Simulation summary

Co2Ni3Si10 (space group Immm), +3% strain applied along the [100] axis
functional: SevenNet-l3i5 (machine-learned potential)
volume: 13.1 Å3/atom

Tl2OsBr6 (space group Fm-3m)
functional: DFT (LDA)
E_f: -0.72 eV atom⁻¹

LiPdAl2 (space group Fm-3m)
functional: rSCAN
electronic DOS in a window of about ±0.2 eV centered on the Fermi energy: 0.213 states/eV per atom
mean Fermi velocity ⟨vF⟩: 11.20 10⁵ m/s

SnCdO2 (space group Amm2)
functional: MACE-MPA-0 (machine-learned potential)
remark: doubtful: it includes the strain energy of another functional's geometry
E_f: -1.22 eV atom⁻¹

NbWMo (space group P3m1), under 2 GPa pressure
functional: DFT-r2SCAN
electronic DOS in a window of about ±0.2 eV centered on the Fermi energy: 0.460 states/eV per atom
mean Fermi velocity ⟨vF⟩: 8.095 10⁵ m/s

Ga3AlIn2N6 (space group P31m)
functional: DFT-PBEsol
remark: without LO-TO splitting
ω_max(Γ): 722 cm-1

FeNi (space group Pm-3m)
functional: DFT-r2SCAN
remark: doubtful: it includes the strain energy of another functional's geometry
E_f: 0.05 eV atom⁻¹

Ag6TeSe5 (space group P3m1), +0.75% strain applied along the [0001] axis
functional: PET-OMat-S (machine-learned potential)
strain-induced change in total energy: 0.298 meV/atom
uniaxial normal stress (compression negative): 0.476 GPa